Computed values

r2SCAN+rVV10 predicts that SmPrCs2S4 (P2/m, monoclinic) has an energy spacing of the two uppermost valence bands of 0.00 eV.

r2SCAN gives ordered Hf0.25Ti0.75Ru (Pmmm, orthorhombic) a plasma energy of 4.57 eV, a root mean square (RMS) electron velocity on the Fermi surface of 7.31 ×10⁵ m/s, a product of electrical resistivity ρ and carrier mean free path λ of 17.5 ×10⁻¹⁶ Ω m², a lowest free-carrier plasma energy of 4.51 eV, a Drude plasma energy (maximum over directions) of 4.63 eV and a resistivity × MFP along the best axis of 17.0 ×10⁻¹⁶ Ω m².

r2SCAN + SOC predicts that PdCaTeO6 (P-31c, trigonal) has a valence-band spin-splitting energy of 0.00 meV, a valence-band spin-splitting coefficient α of 0.00 eV Å, a CB spin splitting of 0.00 meV and a conduction-band spin-splitting coefficient α of 0.00 eV Å.

r2SCAN gives Co4In (I4/m) an average Bader charge of Co of -0.07 e and an average Bader charge of In of 0.28 e.